compound, space group, case, method, Seebeck coefficient α at 600 K for 10¹⁹ cm⁻³ electron doping with relaxation time τ ∝ 1/DOS [uV/K], Seebeck coefficient α at nh = 10¹⁹ cm⁻³ and T = 600 K with relaxation time τ ∝ 1/DOS [uV/K]
Ge3LiSbTe5, R3m, "temperature: 600, doping: 19", scattering in proportion to the density of states in r²SCAN with spin-orbit coupling, -180, 192
CdAlSbTe, R3m, "temperature: 600, bands: hse06, doping: 19", "Boltzmann transport with scattering in proportion to the density of states (r²SCAN's bands fitted to HSE06's, with spin-orbit coupling)", -154, 199
BiGa2S4, P4/nnc, "temperature: 600, bands: hse06, doping: 19", "Boltzmann transport with scattering in proportion to the density of states (r²SCAN's bands fitted to HSE06's, without spin-orbit coupling)", -591, 475
RhSSn, P21/c, "temperature: 600, bands: hse06, doping: 19", "Boltzmann transport with scattering in proportion to the density of states (r²SCAN's bands fitted to HSE06's, with spin-orbit coupling)", -313, 325
CdGe2P4Zn, I-4, "temperature: 600, bands: hse06, doping: 19", "Boltzmann transport with scattering in proportion to the density of states (r²SCAN's bands fitted to HSE06's, with spin-orbit coupling)", -237, 307
AlCu2InS4, I-4, "temperature: 600, bands: hse06, doping: 19", "Boltzmann transport with scattering in proportion to the density of states (r²SCAN's bands fitted to HSE06's, with spin-orbit coupling)", -152, 479
K2Te3, Pnma, "temperature: 600, bands: hse06, doping: 19", "Boltzmann transport with scattering in proportion to the density of states (r²SCAN's bands fitted to HSE06's, with spin-orbit coupling)", -349, 465
Al2Te2Se, Cc, "temperature: 600, bands: hse06, doping: 19", "Boltzmann transport with scattering in proportion to the density of states (r²SCAN's bands fitted to HSE06's, with spin-orbit coupling)", -457, 300